DFT results

orthorhombic In3VO7 (indium vanadium oxide) in #63 was studied in r²SCAN+U, where its net magnetization equals 0.00 μB/atom.
La2Rh3Ge in R-3m was studied in DFT-r2SCAN, where its incompressibility equals 128 GPa.
A (010)-oriented surface of orthorhombic CdZn2Te3 (cadmium zinc telluride) in #44 was studied in DFT-r2SCAN, where its ionization potential equals 5.45 eV.
orthorhombic SnO (tin oxide) in #64 was studied in optB86b-vdW, where its net magnetization equals 0.00 μB/atom.
Within r²SCAN+rVV10, monoclinic Zr2CoP (zirconium cobalt phosphide) in #11 is found to have a largest atomic magnetic moment of 0.79 μ_B, a spontaneous magnetization of 0.00 T, an abs(P(E_F)) of 0.00 % and a min(E_non-FM) − E_FM of -10 meV per magnetic atom.
tetragonal CaPrAlO4 (calcium praseodymium aluminum oxide) in #107 was studied in DFT-r2SCAN, where its average volume per atom equals 11.9 Å³ per atom.
Within r²SCAN+U+rVV10, rhombohedral NiCo3O8 (nickel cobalt oxide) in #166 is found to have a sliding energy barrier of 1.54 meV Å⁻² and an interlayer slip barrier (harder-to-shear interface if there are two) of 1.54 meV Å⁻².
Within r²SCAN+rVV10, polar orthorhombic ZrO2 is found to have a shear modulus G of 110 GPa and an E of 280 GPa. As measured, ZrO2 (monoclinic, P21/c) has a shear modulus of 96.3 GPa (polycrystal, 298 K). As measured, ZrO2 (phase not stated) has a Young's modulus of 200 GPa (structural ceramic).
rhombohedral TiVC2 (titanium vanadium carbide) in #166 was studied in DFT-PBEsol, where its shear modulus G equals 218 GPa and its E equals 525 GPa.
Within DFT-r2SCAN, a (111)-oriented surface of orthorhombic TmAlSi (thulium aluminum silicide) in #63 is found to have an electron work function of 4.30 eV.
The (011) surface of Sc6CoRu5 in Immm was studied in DFT-r2SCAN, where its electron work function equals 3.47 eV.
cubic Tm3Al5O12 (thulium aluminum oxide) in #230 was studied in DFT-r2SCAN, where its shear modulus G equals 118 GPa and its E equals 295 GPa.
Within a calculation of effective masses (r²SCAN on HSE06's structure, without spin-orbit coupling), trigonal Pt3P2S8 in #164 is found to have a m*_DOS,e of 1.74 m0, a DOS effective mass m_d* for holes of 6.15 m0, an avg. m_h* of 1.54 m0, a minimum interband spacing to the next-higher band over near-edge electron states of 0.29 eV, a minimum directional electron effective mass of 1.07 m0 and a heaviest principal electron mass of 1.14 m0.
Within DFT-r2SCAN, A15 Mo3Ir is found to have a ΔE_f of -0.10 eV atom⁻¹.
Within the study of doping limits (r²SCAN, against HSE06's band edges), hexagonal YAgO2 (yttrium silver oxide) in #194 is found to have an n-type doping limit below the conduction band minimum of 1.43 eV, a p-type pinning energy relative to the VBM of 0.27 eV and a lower of the two doping limits, each measured into the gap from its band edge of 0.27 eV.
Within DFT-r2SCAN, rhombohedral Ca4Mg3 intermetallic in #148 is found to have an average volume per atom of 32.8 Å³ per atom.
A (112)-oriented surface of tetragonal MnAl2Si (manganese aluminum silicide) in #102 (NM calculation) was studied in DFT-r2SCAN (remark: may be polar), where its surface energy per unit area equals 1.85 J m⁻².
orthorhombic HfTiAs (hafnium titanium arsenide) in #62 was studied in DFT-r2SCAN (remark: the magnetic order is undecided), where its net magnetization equals 0.00 μB/atom.
Cd2SiS4 in I-42m was studied in r²SCAN+rVV10, where its shear modulus G equals 15 GPa and its E equals 39 GPa.
Within DFT-r2SCAN, a (210)-oriented surface of cubic Nb3Mo intermetallic in #225 is found to have a surface energy per unit area of 2.66 J m⁻².
Within DFT-r2SCAN, a (100)-oriented surface of monoclinic Li5GaGe2O8 in #9 is found to have a surface energy per unit area of 1.15 J m⁻².
orthorhombic Sc7Au2Te2 (scandium gold telluride) in #44 was studied in DFT-HSE06, where its calculated E_g equals 0.00 eV.
orthorhombic Ta3CP in #63 (NM calculation) was studied in DFT-r2SCAN, where its calculated density equals 14.02 g/cm^3, its cohesive energy E_c equals 7.69 eV atom⁻¹ and its density of states at the Fermi level equals 0.475 per eV per atom.
Within AMSET in r²SCAN with spin-orbit coupling, tetragonal BaSr4Au2O8 (barium strontium gold oxide) in #139 (temperature: 300, carriers: electrons, doping: 19) is found to have a μ_n at 300 K from AMSET of 24 cm²/Vs, an n-type Seebeck coefficient S (10¹⁹ cm⁻³, 300 K, AMSET) of -206 uV/K and an n-type PF_max at 300 K calculated with AMSET of 4.4 μW/(cm K²).
Bi2O2(SO3) in P1 was studied in G₀W₀@r²SCAN (with r²SCAN's spin-orbit coupling added), where its calculated smallest direct gap from G0W0 with spin-orbit coupling equals 3.91 eV and its smallest vertical gap minus band gap by single-shot GW including spin-orbit effects equals 0.75 eV.
Cu in dilute solid solution in ε-Fe2N-type W2C was studied in DFT-r2SCAN, where its Cu solution energy E_sol equals 1.08 eV, its solution energy of Cu at the solubility limit equals 1.08 eV, its ΔV per Cu atom equals -1.5 Å^3 and its heat of solution at saturation minus that from the element equals 0.00 eV.
triclinic PbPt7(SO4)8 in #2 was studied in DFT-HSE06, where its net magnetization equals 0.00 μB/atom.
Within DFT-HSE06, Pb5ZrTi4O15 in Cmm2 is found to have a calculated E_g of 3.21 eV.
A (10-10)-oriented surface of hexagonal Sr10O(PO4)6 in #174 was studied in DFT-r2SCAN, where its surface energy per unit area equals 0.89 J m⁻².
hexagonal Ba3(BO3)As in #194 was studied in r²SCAN+rVV10, where its shear modulus G equals 31 GPa and its E equals 77 GPa.
Within r²SCAN+U, V4Mo2O13 in P1 is found to have an average volume per atom of 12.4 Å³ per atom.
A (221)-oriented surface of orthorhombic Ni5Zn2Si (nickel zinc silicide) in #65 (NM calculation) was studied in DFT-r2SCAN, where its surface energy per unit area equals 1.80 J m⁻².